an interstitial N2 molecule in amorphous InGaZnO4 of low density (5.53 g/cm³), mean over sites beside voids
functional: DD-PBE0
remark: a learned potential made the glass; not checked against measurements; a lower hop is often missed; one hop doesn't show how mobile it is
minimum energy barrier for one N2 hop to another site at charge 0: 1.85 eV

single F-for-O substitution in an amorphous oxide with cation composition In:Ga:Zn = 1:3:6, mean over 4 sites with 1 Ga + 2 Zn around the defect's anion
functional: HSE06
remark: a learned potential made the glass; not checked against measurements; a lower hop is often missed; one hop doesn't show how mobile it is
lowest single-hop migration barrier of F, charge +1: 1.48 eV